Calculated properties

MACE-MPA-0 (machine-learned potential) run on ScGaO3 [No. 155], R32-type order, 12% pairs of dissimilar atoms finished: transverse sound velocity v_t of the polycrystalline aggregate = 3.935 km s⁻¹, θ_D^el = 589.9 K
PBE0@PBE run on Be4TeO7 [No. 216] finished: calculated bandgap energy = 4.0 eV
vdW-DF-cx run on Pb2ZrHfO6 [No. 25] finished: electron band mass = 0.34 mₑ
r2SCAN+rVV10 run on TaMoSTe3 [P3m1] finished: density of states N(E) averaged over approximately E_F ± 0.2 eV = 0.575 states/eV per atom
DFT-PBEsol run on NaLaZr2O6 [No. 44], biaxially strained by +1.2% in the (001) plane finished: longest La bond length in the first coordination shell = 2.449 Å, lattice strain perpendicular to the (001) planes = -0.902 %
AM05 run on LiFeAs [No. 129] (remark: doubtful: it includes the strain energy of another functional's geometry) finished: heat of formation = -0.4 eV per atom
DFT (LDA) run on TiIr3O8 [No. 10] finished: mean atomic volume = 10 Å³/atom
DFT-PBE run on CuAu-ordered Ga0.5Al0.5N finished: ΔE relative to Pmn21 = 8.42 meV per atom